{"compound": "thermal-mode ALD of CoSi, step 1 CoH(PF3)4, step 2 SiH2Cl2, on the CoSi(100) growth surface with both Co and Si in the terminating layer", "system": "doses: 10 Pa for 2 s then 100 Pa for 10 s, with 5 s purges", "method": "a mean-field microkinetic model on r²SCAN+rVV10//rev-vdW-DF2 (worse than guessing on published processes)", "remark": "this model missed its lab check; growth from the precursor alone may be false; the slab's lower magnetic state isn't used; no growth of CoSi; that may be false, as this functional puts deposition too far uphill", "net Co growth per cycle at 100 °C [atoms/nm²]": 0.00, "net Si growth per cycle at 100 °C [atoms/nm²]": 0.00, "net Co growth per cycle at 200 °C [atoms/nm²]": 0.00, "net Si growth per cycle at 200 °C [atoms/nm²]": 0.00, "net Co growth per cycle at 400 °C [atoms/nm²]": 0.00, "net Si growth per cycle at 400 °C [atoms/nm²]": 0.00}